Calculated properties

a-In-Ga-O (cation ratio In:Ga = 1:2), In atom (bonded to 6 O; 3.59 Å from the defect) at interstitial H (charge -1; as a hydroxyl; nearest metals Ga at 2.4 Å, In at 2.6 Å, Ga at 2.7 Å, Ga at 2.8 Å and Ga at 3.1 Å)
functional: LAK on r2SCAN geometries
remark: such values missed their lab check, which had only other elements; a learned potential made the glass; metals trap two of the electrons, and in HSE06 such forms are almost never as stable as charge +1; includes a lasting rearrangement of the glass
¹¹⁵In NQCC (C_Q): -181 MHz

monoclinic HfO$_{2}$(-111), initially bare, with O replaced by 2 F at 10.7 per nm², recoil ejection of HfF5 from the surface, HfF$_{5}$ kicked as a unit along the outward surface normal, shared ligands included, bound by 2 Hf-F and 3 F-Hf bonds, Hf 1.89 Å below the topmost atom, 1.31 nm² supercell, T = 0 K
functional: r2SCAN+rVV10 on r2SCAN geometries
remark: not checked against measurements
rigid separation energy of neutral HfF$_{5}$ from the surface (no atoms relaxed): 14.41 eV

cleavage of the Si–N bond in the silicon nitride model cluster Si(OH)$_{2}$F-NHSiH$_{3}$ by aqueous OH⁻ in the presence of N(CH$_{3}$)$_{4}$⁺, reactants plus 3 explicit H2O, preformed etchant complex conc. 1 M, associative mechanism
functional: PBE0-D3(BJ)/SMD//B3LYP-D4
remark: this method missed its lab check; ωB97M-V's Si-N barriers are far below those from measured etch rates
Gibbs free energy barrier at 25 °C (largest rise from the reactants or any preceding minimum): 65.0 kJ/mol
log10 of the reaction rate per bond in 1/s from the Eyring equation at 25 °C with the preassociated etchant complex at 1 M: 1.4

TiSi$_{2}$ (space group Fddd), substitutional potassium impurity at the silicon site, chemical potentials bounded by the elemental phases or spontaneous vacancy formation, competing compounds not considered
functional: optB86b-vdW on r2SCAN geometries
remark: not checked against measurements
solution energy of K under Ti-rich conditions, relative to bulk K: 4.37 eV
solution energy of K under Si-rich conditions, relative to bulk K: 5.19 eV

zinc blende InP, indium vacancy paired with a substitutional nitrogen impurity at the phosphorus site, charge -2, spin 1/2, about Cs symmetry, nucleus: In with 4 P at 2.53 to 2.60 Å, 6.37 Å from the atom with the most spin, mean of 2 alike
functional: PBEsol on HSE06 geometries
remark: the isotropic part lacks core polarization
¹¹⁵In isotropic hyperfine constant: 35.7 MHz
¹¹⁵In anisotropic HF coupling A$_{aniso}$ (A∥ = A$_{iso}$ + 2A_aniso): 5.17 MHz

bare Ge(100), with buckled dimers (p(2×2)), C atom (bonded to H, N and 2 C; one of 2 alike) of intact adsorbed SiH3(NiPr2), coverage 0.78 per nm²
functional: r2SCAN ΔSCF on r2SCAN+rVV10 geometries
remark: not checked against measurements
core-level C 1s binding-energy shift (relative to C bonded to H, N and 2 C in gaseous SiH3(NiPr2)): -0.34 eV
initial-state part of the C 1s shift (relative to C bonded to H, N and 2 C in gaseous SiH3(NiPr2)): 0.99 eV
final-state (screening) part of the C 1s shift (relative to C bonded to H, N and 2 C in gaseous SiH3(NiPr2)): -1.33 eV

the reaction AlH3(N(CH3)3)* → AlH3* + N(CH3)3* on Pt(111)
functional: harmonic transition-state theory on RPBE//rev-vdW-DF2
remark: the path may rise further; it probably has a faster way to split; only an estimate, as no saddle converged; further bonds break past the saddle; the reactant is unbound in this method, so this means little
log10 k$_{f}$(200 °C) in s⁻¹: 8.0
log10 k$_{f}$(300 °C) in s⁻¹: 8.7
log10 k$_{f}$(400 °C) in s⁻¹: 9.3

amorphous Al$_{2}$O$_{3}$ with 7.2 F/nm², ligand transfer F* + Zn(CH3)2 → CH3* + ZnF(CH3), which hands CH3 to a top Al atom (originally bonded to 2 O and 2 F), 1.11 nm² surface cell
functional: transition-state theory on r2SCAN+rVV10
remark: this method missed its lab check on barriers; one patch of a glass that a learned potential made; the products lie above the transition state; the surface is metastable, as it has a lower form
log10(rate/s⁻¹) per free site, from the gas at 1 Torr and 150 °C: 2.5
log10(rate/s⁻¹) per free site, from the gas at 1 Torr and 250 °C: 2.2
log10(rate/s⁻¹) per free site, from the gas at 1 Torr and 350 °C: 2.1
log10 of the kinetic constant in s⁻¹ for the adsorbed molecule passing over the barrier at 150 °C: 6.7
log10 of the kinetic constant in s⁻¹ for the adsorbed molecule passing over the barrier at 250 °C: 7.7
log10 of the kinetic constant in s⁻¹ for the adsorbed molecule passing over the barrier at 350 °C: 8.4